DFT results

MgZnCd2O4 in Pm, 2 + 2 superlattice | PBE | m$_{e}$*: 0.13 mₑ
Ni | PBE | net magnetic moment μ: 0.64 Bohr magnetons per atom; vs experiment: saturation moment per atom 0.606 μB (extrapolated to 0 K)
Ge1 Si1 in I-4m2, (3,3) superlattice | PBEsol | mean atomic volume: 21.3 Å³ per atom
Ge4 Ni2 Pd1 Pt1 in Pm, (1,1) superlattice | PBEsol | DOS near E$_{F}$ (about ±0.4 eV): 0.325 states/eV per atom
Pd2SiGe in P21/c, 2 + 2 superlattice | PBE | volumetric mass density: 8.218 g/cm³ | nearest-neighbor distance averaged over all atoms: 2.481 Å | cell length a: 6.941 Å | lattice constant b: 6.337 Å | c-axis length: 5.763 Å | lattice parameter β (conventional cell): 90.06 °
BiSbSe3, sheet, two layers, parallel, Se over Sb | HSE06 (remark: doubtful) | electron affinity χ: 4.83 eV
Ga1 Se1 Te1 Tl1, freestanding sheet, 2L, θ = 0°, Te-over-hollow registry | PBE+D3(BJ) (remark: doubtful) | electron work function: 4.46 eV
Ge1 Si1 Te2 Th2 in P4/mmm, (1,1) superlattice | r2SCAN | formation energy per atom: -1.08 eV/atom